First-principles data

Calculations on monoclinic In2SrAs2 (P2/m) with r2SCAN+rVV10 yield a mean Bader atomic volume of strontium of 20.0 Å³, a mean Bader atomic volume of indium of 25.5 Å³ and a mean Bader atomic volume of arsenic of 34.0 Å³.

Calculations on SrHo2O4 (Pnma) with DFT-r2SCAN yield a mean Bader atomic volume of strontium of 16.2 Å³, a mean Bader atomic volume of holmium of 13.0 Å³ and a mean Bader atomic volume of oxygen of 14.6 Å³.